At the HSE06 level, hexagonal Sc$_{3}$Pd$_{2}$Zn$_{3}$Si (P-62m, No. 189) (remark: doubtful) shows a density of states within about 0.2 eV of the Fermi level of 0.400 states/eV per atom.